Formula & Case & Theory & Remark & ΔBE(Zr 3d5/2) vs. the substrate peak [eV] \\
\hline
hydroxylated m-ZrO$_{2}$($\bar{1}$11) at a bridging OH coverage of 4.5 nm⁻² & surface Zr atom (bonded to 6 O, and to O of the adsorbate; 1.5 Å below the adsorbate-free surface's top heavy atom) beside intact adsorbed EtCOOH, coverage 0.75 per nm² & PBEsol ΔSCF on r2SCAN+rVV10 geometries & its lab check passed, but had no case like this; at best metastable, as a reacted form is lower; a bond of the surface opens; less sure for a transition metal in a compound & 0.10 \\